First-principles data

Within transition-state theory on ωB97M-V//r²SCAN+rVV10, the reaction Ru(C5H5)* + H2 → RuH* + CpH on methylated amorphous SiO2 (a model of SiOCH), with 2.8 Si-CH3 and 1.4 OH per nm², carrying the product of O-H* + RuCp2 → O-Ru(C5H5)* + CpH (lateral cell area 1.45 nm², under 10 Pa of gas) (remark: not checked against measurements; one patch of a glass that a learned potential made; the slab may have a lower form; with estimated vibrations) is found to have an activation energy from the local Arrhenius slope for gaseous product desorption at 250 °C of 2.52 eV and a log10 of the desorption rate constant of the gaseous product in s⁻¹ at 250 °C of -5.7.